When Ru6Rh6CuNi3 (Fmm2) is calculated with PBEsol, the N(E) within ~0.4 eV of EF is 1.309 states/eV per atom. When CrWMo2C2N2 (P-3m1) is calculated with r2SCAN, the N(E) within ~0.4 eV of EF is 0.358 states/eV per atom. We ran HSEsol+SOC on Lu2Rh5B4 (Fmmm) and found that its N(E) within ~0.4 eV of EF is 0.226 states/eV per atom. We ran HSE12s on Ti2Nb2WRu3 (I4mm) and found that its N(E) within ~0.4 eV of EF is 0.333 states/eV per atom. We ran HSE06 on GaB5P6 (P3m1) and found that its N(E) within ~0.4 eV of EF is 0.042 states/eV per atom. We ran WC on Sc6ZnS2 (P-62c) and found that its N(E) within ~0.4 eV of EF is 1.123 states/eV per atom. When ordered MoReS2.5Te0.5Se (Pm) is calculated with rMGGAC, the N(E) within ~0.4 eV of EF is 0.416 states/eV per atom. We ran r²SCAN+rVV10 on Cu5O8 (F-43m) (remark: doubtful) and found that its N(E) within ~0.4 eV of EF is 0.492 states/eV per atom, its spin polarization near the Fermi level is 88.16 % and its largest single-site spin moment (m_max) is 0.739 μB.